r2SCAN meta-GGA predicts that AgPd$_2$Y$_3$ (space group P4/mmm) has a mean atomic volume of 22.2 Å3/atom.